hexagonal Ti3Mo3Ge2Si (space group P-62m) (-1% uniaxial strain along [0001]) was studied in PET-MAD-S 1.6 (machine-learned potential) (remark: without LO-TO splitting), where its highest zone-center phonon frequency equals 434 cm-1.
Within PBEsol, Y4FeRuNi2 (space group I4/mmm) (-1.5% biaxial strain in the (110) plane) (remark: without LO-TO splitting) is found to have a highest zone-center phonon frequency of 226 cm-1.
orthorhombic Cd3SSeTe (space group Imm2) was studied in PET-OMat-S (machine-learned potential) (remark: without LO-TO splitting), where its highest zone-center phonon frequency equals 232 cm-1.
tetragonal Rb2ZnGeSe4 (space group I-42m) (-1% biaxial strain in the (100) plane) was studied in r2SCAN (remark: without LO-TO splitting), where its highest zone-center phonon frequency equals 285 cm-1.
Within HSE06+D3, Cl3F (space group Cmc21) (remark: without LO-TO splitting) is found to have a highest zone-center phonon frequency of 719 cm-1.
Within PET-MAD-S 1.6 (machine-learned potential), NbMo2C (space group Cmcm) (on the lattice of NbV2C) (remark: without LO-TO splitting) is found to have a highest zone-center phonon frequency of 621 cm-1.
Within MACE-MPA-0 (machine-learned potential), orthorhombic Zn3RhGa2 (space group Immm) (remark: without LO-TO splitting) is found to have a highest zone-center phonon frequency of 260 cm-1.
Within MACE-MPA-0 (machine-learned potential), tetragonal TiAuIn2 (space group P4/mmm) (remark: without LO-TO splitting) is found to have a highest zone-center phonon frequency of 178 cm-1.
TiPd2 (space group I4/mmm) was studied in r2SCAN (remark: without LO-TO splitting), where its highest zone-center phonon frequency equals 211 cm-1.
Within r2SCAN, LaPtSn (space group P-6m2) (-3.6% biaxial strain in the (11-20) plane, other dimensions held) (remark: without LO-TO splitting) is found to have a highest zone-center phonon frequency of 197 cm-1.
Within r2SCAN, tetragonal Ba2AsCl (space group P4/mmm) (remark: without LO-TO splitting) is found to have a highest zone-center phonon frequency of 158 cm-1.
Within vdW-DF-C09, AuAl (space group Pnma) (remark: doubtful: it relaxed to a cell whose proportions differ from the given one's by over 8%; without LO-TO splitting) is found to have a highest zone-center phonon frequency of 350 cm-1.